Crystal & Space group & System & Theory & Remark & Enthalpy of formation [eV per atom] \\
\hline
Se$_6$SnTaZr & - & sheet & PBEsol & doubtful: it includes the strain energy of another functional's geometry & -0.77 \\
SrIn2S4 & Cccm & - & PET-OMat-S+D3(BJ) (machine-learned potential) & - & -1.17 \\